Computed values

compound  system  functional  remark  result
SiH$_{2}$Cl$_{2}$* → SiH$_{2}$Cl* + Cl* on CoSi$_{2}$(111), Si-terminated, 1.3 iPr-amd nm⁻² precoverage  1.49 nm² cell, iPr-amd: N,N'-diisopropylacetamidinate  RPBE//rev-vdW-DF2  not checked against measurements  surface reaction energy ΔE, each adsorbate in its own cell 0.19 eV
AlClI$_{2}$* → AlI$_{2}$* + Cl* on D0₂₃-ZrAl$_{3}$(110), Al-terminated  -  RPBE//rev-vdW-DF2  this method puts whole depositions too far uphill  surface reaction energy ΔE, each adsorbate in its own cell -0.17 eV
reaction Ru(acac)3* + H* → Ru(acac)2* + Hacac* on Al/Ru-terminated RuAl(110)  Hacac: acetylacetone (enol), acac: acetylacetonate  r²SCAN+rVV10//rev-vdW-DF2  this method puts whole depositions too far uphill; the slab's lower magnetic state isn't used  surface reaction energy ΔE, each adsorbate in its own cell -0.23 eV
clean (1$\bar{1}$02) face of α-phase Al$_{2}$O$_{3}$  etch step (*Cl)2(*O)2AlCl → the surface without it + AlCl3(g) (AlCl3 leaving; once the site has reacted with 3 HCl), periodic slab with a lateral area of 1.22 nm²  rev-vdW-DF2//r²SCAN+rVV10  not checked against measurements; other bonds change too  reaction energy to separated products 2.71 eV